MACE-MPA-0 (machine-learned potential) run on monoclinic TiTa2NbN4 (space group P2/m, no. 10) finished: compression modulus = 298 GPa
MACE-MPA-0 (machine-learned potential) run on tetragonal Zr2Ta3C2N3 (space group I4mm, no. 107) finished: compression modulus = 311 GPa
DFT-LDA run on cubic Zn4Te3Se (space group P-43m, no. 215) finished: compression modulus = 59 GPa
PET-MAD-S 1.6 (machine-learned potential) run on cubic gallium monophosphide (space group Pa-3, no. 205) finished: compression modulus = 77 GPa [expt.: GaP (cubic, F-43m): bulk modulus 89 GPa]